Crystal	Functional	Shortest bond from adsorbate C to surface N [Å]	Shortest bond from adsorbate C to surface Ti [Å]	Shortest bond from adsorbate O to surface Ti [Å]	C-H bond length within the adsorbate [Å]	C-O bond length within the adsorbate [Å]	O-H bond length within the adsorbate [Å]
CHOH(ads) on TiN(100) with N/Ti termination	rev-vdW-DF2	1.43	2.16	2.22	1.11	1.50	0.98